{"compound": "P2 adsorbed on Mo(321)", "method": "rev-vdW-DF2", "remark": "this method missed its lab check; some starts fell apart, so it may be short-lived", "formation energy (against PH3(g) and H2(g)) [eV]": -3.82}
{"compound": "Ir(CH3NC(CH3)NCH2)(CO)2 adsorbed on Ir(111)", "method": "optB88-vdW//rev-vdW-DF2", "remark": "the same calculation in rev-vdW-DF2 missed its lab check", "formation energy (against Ir(s), CH4(g), NH3(g), H2O(g) and H2(g)) [eV]": 5.64}